DFT results

[r2SCAN] C2SSeTi4 in P-6m2, #187, (11-20) face, 8.0 Å thick film: surface energy per unit area = 2.16 J m⁻²